Computed values

- Hf2Rh2In (P4/mbm), (101) surface, 10.3 Å film: DFT (PBEsol) calculated E$_{gap}$ 0.0 eV
- TaNbCSe2 (P3m1), sheet, 1 layer: rev-vdW-DF2 (remark: doubtful: the differences between the cells may be largely numerical noise or rounding) vacuum work function 5.2 eV
- Al$_{3}$In$_{9}$P$_{2}$Sb$_{10}$ (Cm, No. 8): MACE-MPA-0+D3(BJ) (machine-learned potential) VRH shear modulus G 19.34 GPa, polycrystalline Young's modulus (Hill) 51.53 GPa, frequency of the highest optical mode at Γ in the computed cell 407.7 cm^-1, mixing enthalpy with respect to Pmm2 In$_{6}$PSb$_{5}$ and Pmm2 Al$_{6}$PSb$_{5}$ -4.256 meV atom⁻¹, Poisson's ratio (Voigt–Reuss–Hill average) 0.332, calculated Vickers hardness (empirical relation) 2.920 GPa
- Fr$_{2}$KCdF$_{6}$ (I4/m, No. 87), neutral F vacancy (site 1 of 2), 30-atom cell, chemical potentials of the pure elements: SG4 (remark: doubtful: it includes the strain energy of another functional's geometry) formation enthalpy 0.6 eV